First-principles data

| Compound | Case | Functional | Remark | Initial-state O 1s binding-energy shift (relative to its element's mean in the defect-free film) [eV] | Initial-state O 1s binding-energy shift (relative to the same atom without the defect) [eV] |
|---|---|---|---|---|---|
| a-In–Ga–Zn–O with cation ratio In:Ga:Zn = 1:4:1 | O atom (bonded to 1 In and 3 Ga; 3.33 Å from the defect) at interstitial H (charge +1; as a hydroxyl; nearest metals Zn at 2.4 Å, Ga at 2.6 Å, In at 2.7 Å, Ga at 2.9 Å and Ga at 3.3 Å) | r²SCAN | not checked against measurements; a learned potential made the glass; without the cell's charged background, about 0.2 eV higher per unit of positive charge; with the core hole its sign may differ | 0.48 | 0.18 |